* tetragonal TlPd<sub>5</sub>As (P4/mmm): OFR2 mean density of states in a window of roughly ±0.2 eV centred on E<sub>F</sub> 0.154 states/eV per atom
* monoclinic Ba<sub>4</sub>SbAs<sub>3</sub>O<sub>14</sub> (C2/m): DFT (PBEsol) atomic volume 13 Å3/atom
* chalcopyrite copper indium telluride, -1.5% biaxial (110) strain at constant perpendicular cell length: r2SCAN meta-GGA lowest zone-center optical phonon frequency (negative if imaginary) 48.37 cm^-1
* trigonal Na<sub>3</sub>In<sub>3</sub>SeS<sub>5</sub> (P31m), at 1.5 GPa: HSE06 hybrid DFT (remark: without LO-TO splitting) top zone-centre optical mode 291 cm^-1
* trigonal ordered Mg<sub>0.5</sub>Zn<sub>0.5</sub>S<sub>0.75</sub>Te<sub>0.25</sub> (P3m1): r2SCAN meta-GGA lowest zone-center optical phonon frequency (negative if imaginary) 40.15 cm^-1
* hexagonal TaMoCo<sub>6</sub> (P-6m2): HSE06 hybrid DFT (remark: doubtful: it includes the strain energy of another functional's geometry) ΔE<sub>f</sub> 0.4 eV/atom
* tetragonal NiCoS<sub>2</sub> (P-4m2): rVV10+SOC total magnetic moment per atom 0.0 Bohr magnetons per atom
* rhombohedral ordered CdS<sub>0.2</sub>Se<sub>0.6</sub>Te<sub>0.2</sub> (R3m): DD-r2SCANH calculated minimum direct energy gap 1.131 eV
* YZrCu2Ge2 (P-6m2): DFT (PBEsol) calculated band gap 0.0 eV
* zinc blende magnesium selenide, (001) plane strained biaxially by +1.2%: r2SCAN meta-GGA lowest zone-center optical phonon frequency (negative if imaginary) 267.4 cm^-1, direction-averaged lattice contribution to the thermal conductivity at 300 K 27.30 W/m·K, lattice thermal conductivity perpendicular to the c axis at 300 K 27.39 W/m·K, κ<sub>L</sub>,c(300 K) 27.12 W/m·K, direction-averaged lattice contribution to the thermal conductivity at 300 K with every element isotopically pure 30.39 W/m·K
* tetragonal ordered Ba<sub>0.5</sub>Sr<sub>0.5</sub>InAl (P4mm): DFT (PBEsol) atomic volume 29 Å3/atom
* tetragonal WCuNi<sub>2</sub> (I-4m2), at the lattice parameters of WPtNi<sub>2</sub>: EAM (force field) lowest zone-center optical phonon frequency (negative if imaginary) 113.9 cm^-1
* trigonal ScGaAlN<sub>3</sub> (P3m1), (0001) plane strained biaxially by +1.5%: PBEsol on HSE06 bands + spin-orbit coupling direction-averaged μ<sub>e</sub> at 300 K 188.8 cm²/(V s), electron mobility μ<sub>n</sub> (avg. in strained plane, T = 300 K) 192.2 cm²/(V s), cross-plane electron mobility (normal to the strained plane, 300 K) 182.0 cm²/(V s), 300 K hole mobility μ<sub>p</sub>, avg. over crystal directions 99.63 cm²/(V s), hole mobility at 300 K averaged over directions in the strained plane 32.23 cm²/(V s), component of the hole mobility tensor normal to the strained plane at 300 K 234.4 cm²/(V s)
* trigonal ordered Al<sub>0.5</sub>Ga<sub>1.5</sub>NP (P3m1): DFT (PBEsol) (remark: doubtful: differences from other cells or methods may come from unequal k-meshes, smearings or other settings; without LO-TO splitting) top zone-centre optical mode 628 cm^-1
* rhombohedral ordered Mg<sub>0.8</sub>Zn<sub>0.2</sub>Se<sub>0.4</sub>Te<sub>0.6</sub> (R3m): PET-OMat-S (machine-learned potential) G<sub>VRH</sub> 13.86 GPa, Young's modulus E in the Hill approximation 37.06 GPa, C<sub>11</sub> 57.68 GPa, C<sub>12</sub> 27.17 GPa, C<sub>13</sub> 25.30 GPa, C<sub>33</sub> 70.20 GPa
* cubic TiTaCr<sub>4</sub> (F-43m), (110) plane strained biaxially by +2%: optB88-vdW mean density of states in a window of roughly ±0.2 eV centred on E<sub>F</sub> 0.708 states/eV per atom, ΔE vs. the undeformed cell 10.06 meV atom⁻¹, average of the two in-plane principal stresses (tension taken as positive) 5.874 GPa
* trigonal HfSnSSe<sub>3</sub> (P3m1), at 1 GPa: r2SCAN+D3(BJ) calculated minimum direct energy gap 1.627 eV
* cubic AlB<sub>3</sub>N<sub>4</sub> (P-43m), uniaxial strain ∥ [111]: +3%: DFT (PBEsol) (remark: without LO-TO splitting) top zone-centre optical mode 1003 cm^-1
* MgCd3Te4 (Pmm2): r2SCAN meta-GGA atomic volume 35 Å3/atom
* monoclinic ordered Mg<sub>0.5</sub>CdZn<sub>0.5</sub>SO (Pm): MACE-MPA-0 (machine-learned potential) atomic volume 19 Å3/atom
* TiVC (Cmmm): PET-MAD-S 1.6 (machine-learned potential) ΔE<sub>f</sub> -0.7 eV/atom
* orthorhombic copper metasilicate (CuSiO<sub>3</sub>) (Pmma): DFT-LDA (remark: not the ground state; doubtful: the run may have ended in a false, metastable or unconverged electronic or spin state) largest on-site spin moment 0.001 Bohr magnetons
* tetragonal Ti<sub>2</sub>Rh (I4/mmm), (001) plane strained biaxially by -3.6%: HSE06 hybrid DFT calculated band gap 0.0 eV [measured: unstrained Ti2Rh (phase not stated): band gap = 0 eV (a metal, no gap)]
* orthorhombic HfTiNiSi<sub>3</sub> (Amm2): DFT-LDA mean density of states in a window of roughly ±0.2 eV centred on E<sub>F</sub> 0.716 states/eV per atom